Computed values

According to GGA-PBEsol, Ni2AgCuSn4 (P2/m) has an average distance between Ni and its 8 nearest neighbours of 2.602 Å. According to GGA-PBE, MnFeCoNi (Pmmm, #47) (2:2 superlattice) has an average distance between Ni and its 8 nearest neighbours of 2.469 Å.